Calculated properties

At the scalar-relativistic CCSD(T) level, an isolated pair of neutral Li and Mn atoms (lowest electronic state found, classical scattering by the repulsive part of the potential, by centre-of-mass energy) (remark: not checked against measurements; less sure, as one determinant describes the pair poorly) shows a momentum transfer cross-section σmt at a collision energy of 100 eV of 1.50 Å², a momentum transfer cross-section σmt at a collision energy of 300 eV of 0.736 Å², a momentum transfer cross-section σmt at a collision energy of 1000 eV of 0.297 Å² and a momentum transfer cross-section σmt at a collision energy of 3000 eV of 0.111 Å².

At the CCSD(T)//ωB97X-D3(BJ) level, gaseous SnMe(OMe) (name: methoxo(methyl)tin) (remark: not checked against measurements) shows a VIE of 8.44 eV, an adiabatic ionisation energy of 8.14 eV, an electron affinity (vertical) of 0.53 eV, an EA_ad of 0.68 eV and an anion vertical electron detachment energy (VEDE) of 0.87 eV.

At the transition-state theory on ωB97M-V//r²SCAN+rVV10 with a CCSD(T) cluster correction level, the reaction H2(g) + Cl* → H* + HCl(g) (exchange with a surface group; the two bonds swap partners) at a surface Si atom on Cl/Si(001)-(2×1) with ε∥ = +1.5% (in-plane supercell area 2.44 nm²) (remark: not checked against measurements) shows a log10 of the rate in s⁻¹ per unoccupied site for gas-phase reactant at 1 Torr crossing the barrier at 400 °C of -11.4, a log10 of the rate in s⁻¹ per unoccupied site for gas-phase reactant at 1 Torr crossing the barrier at 600 °C of -7.8, a log10 of the rate in s⁻¹ per unoccupied site for gas-phase reactant at 1 Torr crossing the barrier at 800 °C of -5.5 and a log10 of the rate in s⁻¹ per unoccupied site for gas-phase reactant at 1 Torr crossing the barrier at 1000 °C of -4.0.

According to PBEsol, perovskite BaSnO3 ((001) film at 0% biaxial strain, space group I4/mcm) (remark: not checked against measurements; its symmetry isn't settled) has an energy cost of straining the stress-free cell of 0.2 meV per formula unit and an average in-plane stress (tensile positive) of -0.1 GPa.

According to PBEsol on r²SCAN geometries, vacancy-assisted Ag migration in tungsten carbide (WC) in P-6m2 (at a C lattice site with a paired C vacancy, rich limits bounded by the pure elements or by spontaneously forming vacancies, no competing compounds included) (remark: the same calculation in r2SCAN missed its lab check; an upper bound; diffusion in real samples may be far faster) has a W-rich activation energy for diffusion via equilibrium vacancies of 4.93 eV and a C-rich activation energy for diffusion via equilibrium vacancies of 5.42 eV.

At the r²SCAN+rVV10//rev-vdW-DF2 level, CH2C(O)CHC(C)O(ads) → CHC(O)CHC(C)O(ads) + H(ads) on the Rh(211) surface (remark: not checked against measurements; the slab's lower magnetic state isn't used) shows a reaction energy relative to isolated adsorbed species, without coadsorbate interactions of 0.09 eV.

At the r²SCAN level, NiSi in Pnma shows a mean net atomic charge of Ni from Bader (QTAIM) analysis of -0.52 e and a mean net atomic charge of Si from Bader (QTAIM) analysis of 0.52 e.

At the r²SCAN+rVV10 level, the band of the bend of OH bonded to two Zn (mixed with the Ga-O stretch of OH bonded to Ga; the 3rd highest in wavenumber of 3 such; one mode per cell) on amorphous InGaZnO4 surface model (OH coverage = 6.9 nm⁻²) (1.2 nm² per periodic cell) (remark: not checked against measurements; one small patch, and a learned potential made the glass) shows a per-cell infrared absorption intensity for light polarized normal to the surface of 24 km/mol.

According to r²SCAN, an extra Cu atom in amorphous TiSi2O6 (charge +2, mean over cells' lowest sites) (remark: a learned potential made the glass) has an electrons lost by Cu according to Bader charge analysis of 1.23 e and a total magnetic moment of 1 Bohr magnetons.

According to r²SCAN, an Cu atom dissolved interstitially in amorphous SiOCN with 11% H content (q = -1, ensemble mean over amorphous models, lowest-energy site in each) (remark: this method missed its lab check; the glass is a bond-switching model) has a nearest-neighbor distance of Cu of 1.63 Å.

At the B2GP-PLYP-D3(BJ)//ωB97X-D3(BJ) level, dissociative ionization of gaseous FeOCl into FeCl + O⁺ + 2 e⁻ by electron impact (remark: not checked against measurements; a ground state's spin is unsure) shows a thermodynamic threshold (T = 0 K) of 18.27 eV.

According to r²SCAN, a near-interface As dangling bond back-bonded to one Al, one Ga and one In in Al2O3/As-terminated In0.5Ga0.5As(001) (1.0 Å into the In0.5Ga0.5As from interface 2, the lower As-terminated (001) face of In0.5Ga0.5As against Al2O3, total charge 0, reaction: As-H + HF → As-F + H2) (remark: one path at one site in one model; an end point may not be fully relaxed; more than one step, with one saddle converged; not checked against measurements) has a reverse barrier of 0.09 eV.